With r²SCAN, we obtain for Sr2AgIn6 in C2/m, No. 12 a reflectance at 450 nm of 67 %, a reflectance at 550 nm of 65 %, a reflectance at 633 nm of 66 % and a reflectance at 650 nm of 67 %.